DFT results

(111) face of TiN with a full O adlayer, one-third H-capped, occupying the positions of the missing next N layer, Ga atom (bonded to 3 C, and to O of the surface) of intact adsorbed GaEt3, adsorbed at a surface density of 1.08 × 10¹⁴ per cm² by r2SCAN ΔSCF on r2SCAN+rVV10 geometries (remark: its lab check passed, but had no case like this; an idealized termination; its calibration, in a metal, may not carry over; the hole is probably overscreened in this small cell) => EB(Ga 2p3/2) (EF = 0, calibrated to one experimental line) 1116.66 eV
O vacancy near the interface of monoclinic HfO2(001) on amorphous SiO2, 4.8 Å from interface 1 in a-SiO2, coordinated by 2 Si by HSE06 (remark: one site in one model; a metastable level; this method missed its lab check; includes rebonding) => E_opt(+1→0) above the valence-band top of monoclinic HfO2 3.50 eV, lattice relaxation energy following the vertical +1 → 0 transition 2.35 eV, mass-weighted displacement ΔQ between charge states +1 and 0 3.8 amu^½ Å
gas-phase reaction Al(C2H5)2F → Al(C2H5)2 + F by a collision-limit estimate on r2SCAN-D4//PBE0-D3(BJ) with Lindemann falloff (remark: not checked against measurements) => log₁₀ kub (s⁻¹), upper bound at T = 300 °C and p(N2) = 100 Pa -42.8
Cl substituting for Co at the coincidence interface of Si-terminated CoSi2(111) with two sheets of graphene, solute coverage of one atom per 1.10 nm², surface unit cells matched 3:7, relative rotation 10.9°, 0.1% and 0.1% strain on graphene by RPBE+D4 (remark: not checked against measurements; an idealized interface, with no sites tried inside the graphene; the solute relaxes over 1 Å off that site) => lowest segregation energy, referenced to a substitutional site in bulk CoSi2 (negative values favour segregation) -3.55 eV
AlP (F-43m), antiphase boundary on (112), after sliding sideways from the ideal structure, mean of two inequivalent boundaries by r²SCAN (remark: not checked against measurements; the two boundaries charge each other, so it depends on their spacing) => planar fault energy 1500 mJ/m²
the reaction SiH2I2* → SiHI2* + H* on Si-terminated CoSi2(111) precovered with 16.1 Si per nm², 1.12 nm² cell by optB88-vdW//rev-vdW-DF2 (remark: the same calculation in rev-vdW-DF2 missed its lab check on clean surfaces' barriers) => activation energy from the adsorbed reactant 0.58 eV, Ea,rev (from separately adsorbed products) 1.43 eV, transition-state energy relative to the gas-phase reactant -0.04 eV
gaseous ReCp(CO)2(NCMe), NCMe: acetonitrile by PBE0-D3(BJ) => d_min(Re-C), central atom to ligand 1.891 Å, upper end of the range of central Re to ligand C distances 2.313 Å, Re-N bond length (central atom to ligand) 2.013 Å, intrinsic atomic orbital charge on the central Re 0.61 e, QTAIM atomic charge q(Re) at the central atom 1.26 e
amorphous Al2O3 film surface with an areal OH density of 7.2/nm², reaction SiMe2(nOct)(NMe2) → SiMe2(nOct)* + NMe2* (SiMe2(nOct)(NMe2) = (dimethylamino)dimethyl(octyl)silane), lateral cell area 2.22 nm², under 10 Pa of gas by transition-state theory on HSE06-D3(BJ)//r2SCAN+rVV10 (remark: r2SCAN+rVV10 missed its lab check on sticking probabilities; a lower path may exist; crowded by its periodic images; one patch of a glass that a learned potential made; other bonds change too; the product can fall back, so it assumes a further step that takes 1 s; the slab has a lower form; with estimated vibrations) => log10(net TOF / s⁻¹) at 150 °C, without competing reactions -12.9, log10(net TOF / s⁻¹) at 250 °C, without competing reactions -11.4, log10(net TOF / s⁻¹) at 350 °C, without competing reactions -12.5, log10(net TOF / s⁻¹) at 450 °C, without competing reactions -13.3
Si(100)-(2×1):H with one H bonded to each Si of every dimer, band of the antisymmetric deformation of CH3 bonded to O (3 modes per cell) at the reacting site after the step Si-H* + Si(nPr)(OMe)3 → Si-Si(nPr)(OMe)2* + MeOH, lateral cell size 1.2 nm² by r2SCAN+rVV10 (remark: not checked against measurements; this method's intensities are noisy on Si and Ge, and weak ones by twofold or more; the product may have lower forms) => surface-normal component of the infrared intensity per cell 4.5 km/mol
diamond-cubic germanium (Fd-3m, cubic), Au(Ge) defect, net magnetization 1 μB (q = 0), 0 μB (q = -1) by r²SCAN (remark: the spin is unsure; depends on the cell's size; from an extrapolated curve; such barriers missed their lab check, and real ones can be far lower) => classical activation energy for electron capture at charge 0, from the CC diagram 0.11 eV, Eb,p (classical, CC diagram, q = -1 before capture) 0.24 eV
a-GaZnO (Ga:Zn = 1:1), Zn atom (neighbours O at 1.94, 1.95, 1.98 and 2.11 Å; H at 1.90 Å; nearest metal Zn at 2.69 Å; 1.9 Å from the defect) at interstitial H (charge 0; as H on metal; nearest metals Zn at 1.7 Å, Zn at 1.9 Å, Ga at 3.1 Å, Zn at 3.4 Å and Ga at 3.6 Å) by r²SCAN (remark: a learned potential made the glass; the structure isn't a minimum in HSE06; this form is never the stable one in HSE06) => s contribution to the local spin moment in the PAW sphere -0.010 electrons, p component of the local spin magnetization in the PAW sphere -0.009 electrons, on-site d spin population (PAW sphere) 0.060 electrons
gaseous GaF2(OCH3) by ωB97M-V//r2SCAN+rVV10 (remark: only r2SCAN+rVV10 has a lab check's verdict) => ΔE for 2 monomers → dimer, per dimer -2.49 eV